Computed values

When Sc2MgS4 in Fd-3m, cubic is calculated with PET-OMAD-S (machine-learned potential), the B0 is 71 GPa. We ran PBEsol on a neutral oxygen vacancy (site 2 of 2) in wurtzite-derived beta-CuGaO2 (32 atoms per supercell, pure elements as reference) and found that its E_f is 2.74 eV. We ran PBE on the neutral vanadium self-interstitial in TaVC in P3m1, trigonal (27 atoms per supercell, pure elements as reference) and found that its E_f is 4.14 eV. When zinc incorporated on the germanium sublattice in WGeSi in I4mm, tetragonal (1 in every 9 substituted) is calculated with AM05 (remark: doubtful: it includes the strain energy of another functional's geometry), the substitution energy is 0.40 eV.